According to HSE, ordered Rb2Se0.5Te0.5(11-20) (R-3m, No. 166) (5.8 Å thick film) has a surface energy σ of 0.2 J/m^2.

According to r²SCAN, Ru substituting for Al in B20 PtAl (P213) (1 in 16) has a density of states within about 0.4 eV of the Fermi energy of 0.348 states/eV per atom.